First-principles data

Q: What does RPBE give for W diffusion in fcc Ir along the Σ3 (111) symmetric tilt grain boundary with tilt axis [11̄0] (remark: the same calculation in r2SCAN missed its lab check)?
A: The migration barrier of the pair of substitutional W and a vacancy on Ir sites (along [1-10]) is 2.76 eV and the migration barrier of the pair of substitutional W and a vacancy on Ir sites (along [11-2]) is 2.76 eV.